| Compound | Space group | System | Theory | Remark | Formation energy [eV/atom] |
|---|---|---|---|---|---|
| C32H34N2O2S2 | P-1 | - | PBEsol | doubtful: it includes the strain energy of another functional's geometry | -0.14 |
| B2 Ge1 Mn1 O6 | R-3 | spin-polarized, FM | HSE06 | - | -2.18 |